DFT results

- otherwise bare GaAs(110), reaction C(CH3)3* → H* + CH2C(CH3)2(g) (β-hydride elimination; the group's β H atom goes to the Ga atom that bore the alkyl) at two bonded surface atoms (Ga-C(CH3)3 and bare As), surface supercell of 1.35 nm²: rev-vdW-DF2//r²SCAN+rVV10 (remark: not checked against measurements; the surface rearranged as it relaxed) reaction energy with products at infinite separation 1.00 eV, E_rxn, adsorbed final state, no desorption 0.69 eV, energy of desorption of the gaseous product 0.31 eV
- bare InP(110), etch step *PH2 + *PH → *P + PH3(g) (PH3 forming from PH2 and a neighbouring PH; once the site has reacted with 3 HCl), 1.47 nm² cell: r²SCAN+rVV10 (remark: not checked against measurements; the initial surface may have a lower form; the reference surface relaxed to a lower form) ΔE_rxn (to separated products) 1.37 eV, energy of reaction to the adsorbed products, desorption energy not included 0.16 eV
- bare α-Al2O3(0001), reaction SiH2(NHtBu)2 → SiH2(NHtBu)* + NHtBu* (dissociative adsorption), 1.37 nm² cell: r²SCAN+rVV10 (remark: not checked against measurements; other bonds change too) reaction energy ΔEr with respect to the isolated reactants -3.53 eV
- splitting of H2* into 2 H* on Si-terminated NiSi2(111) with Cl precoverage of 9.5 per nm², A = 1.15 nm²: RPBE//rev-vdW-DF2 (remark: not checked against measurements; the surface itself rearranges) ΔE of reaction with adsorbates at infinite separation 0.08 eV